First-principles data

Within LDA, a neutral niobium antisite on the tellurium site (site 2 of 4) in NbW3Se4Te4 (#6) (24-atom supercell, referenced to the pure elements) (remark: doubtful: it includes the strain energy of another functional's geometry) is found to have an E_f of 2.8 eV.
Within SevenNet-l3i5 (machine-learned potential), silver at the platinum position (next to 2 Ga and 10 Pt) in Pt8Ga (#139) (1 of 24 replaced) is found to have a ΔE_sub of 0.4 eV.
the β-tungsten monoboride(100) surface (t_film = 7.9 Å) was studied in LDA (remark: doubtful: it includes the strain energy of another functional's geometry), where its surface energy γ equals 4.4 J/m².
Within r2SCAN+SOC, the ZrRu2Si2(100) surface (#139) (t_film = 6.1 Å) is found to have a work function φ of 4.6 eV.
BaCaGe (#62) was studied in HSE06, where its calculated maximum gap around the Fermi energy equals 0.680 eV and its calculated E_LUMO − E_HOMO equals 0.680 eV.
BaAsF (#63) was studied in r2SCAN+SOC (remark: doubtful), where its electronic density of states near the Fermi level (within about 0.2 eV) equals 0.163 states/eV per atom.
The (001) surface of ScFe4Si2 (P42/mnm) (3.7 Å film) was studied in PBEsol, where its surface energy γ equals 2.7 J/m².
ordered Mg0.25Zn0.625Cd0.125Se (#119) (far configuration) was studied in r2SCAN0, where its calculated maximum gap around the Fermi energy equals 3.458 eV and its calculated E_LUMO − E_HOMO equals 3.458 eV.